Simulation summary

| Crystal | Case | Functional | Remark | Segregation energy from the film's middle (negative if favorable) [eV per Hf] |
|---|---|---|---|---|
| M-phase (P21/c) ZrO₂ (1̄11) film with 6 layers of metal ions and vacuum on both sides | bare, 1 Hf substituting Zr per 44 Å² of cell area, dopants in the subsurface cation layer | PBEsol on r²SCAN+rVV10 geometries | the same calculation in r2SCAN+rVV10 missed its lab check | -0.002 |